HSE predicts that a tantalum-for-titanium substitution (Ta_Ti) in Nb2Ti (I4/mmm) (1 in 9) has a ΔE_sub of -0.24 eV. GW (G0W0 from r2SCAN) gives a neutral oxygen vacancy defect (Vac_O) (1-fold site) in thallium aluminum molybdate (P-3m1) (36-atom cell) a theoretical gap between the highest occupied and lowest unoccupied levels of 3.626 eV. PBEsol+DMFT gives a titanium-for-lutetium substitution (Ti_Lu) (8-fold site) in Sn3Lu5 (P6_3/mcm) (5% Ti) a largest long-lived d-shell local moment in the paramagnetic state of 0.839 μB and a largest instantaneous d-electron local moment of 1.800 μB. OFR2 gives GaAl5Co5 (Imm2) a N(E) within ~0.4 eV of E_F of 0.444 states/eV per atom.